{"formula": "Cu2K4AsSb", "sg": "Amm2", "case": "-2% [100] uniaxial strain", "xc": "HSE06", "computed electronic band gap [eV]": 1.77}
{"formula": "Sn3Ni2", "sg": "P-3m1", "xc": "MS1", "average DOS within approximately ±0.2 eV of the Fermi level [states/eV per atom]": 0.522}
{"formula": "Na3Ca3Sb2Bi", "sg": "P-62m", "xc": "PET-OMat-S (machine-learned potential)", "Hill shear modulus [GPa]": 19.63, "E_VRH [GPa]": 48.51, "stiffness matrix element C11 [GPa]": 51.85, "stiffness matrix element C12 [GPa]": 18.71, "stiffness matrix element C13 [GPa]": 17.72, "stiffness matrix element C33 [GPa]": 64.33}
{"formula": "HfAg3NaS4", "sg": "Ima2", "xc": "HSE06", "relative energy vs. P-43m ordering [meV per atom]": 86.15}
{"formula": "SnBa2Te3", "sg": "C2/c", "xc": "HSE06", "mean atomic volume [A^3/atom]": 40.7}
{"formula": "Al2CoIr2FeZr2", "sg": "P-4m2", "xc": "r2SCAN", "net magnetization [μ_B/atom]": 0.12}
{"formula": "TiRuAl2", "sg": "F-43m", "case": "+0.75% biaxial strain in the (111) plane", "xc": "r2SCAN", "average electron effective mass [m_e]": 0.42}
{"formula": "CuH4WNTe4", "sg": "I-4", "xc": "r2SCAN+D3(BJ)", "hole conductivity effective mass (directional harmonic mean) [m_e]": 0.947}
{"formula": "Re4S2Te3Se3", "sg": "Pm", "xc": "LDA", "remark": "doubtful: it includes the strain energy of another functional's geometry", "formation energy per atom [eV/atom]": -0.20}
{"formula": "AlScY2N4", "sg": "C2/m", "xc": "PBEsol", "Hill shear modulus [GPa]": 114.7, "E_VRH [GPa]": 286.0, "ν (Hill average)": 0.247, "polycrystalline P-wave velocity [km s⁻¹]": 8.059, "polycrystalline shear wave velocity [km s⁻¹]": 4.670}
{"formula": "AuLaCaSSe2", "sg": "Cmcm", "xc": "PBEsol", "Hill shear modulus [GPa]": 23.69, "E_VRH [GPa]": 62.30, "ν (Hill average)": 0.315, "polycrystalline P-wave velocity [km s⁻¹]": 3.656, "polycrystalline shear wave velocity [km s⁻¹]": 1.900}
{"formula": "CdAg2Cl4", "sg": "C2/m", "xc": "LMBJ", "remark": "doubtful", "hole conductivity effective mass (directional harmonic mean) [m_e]": 3.402}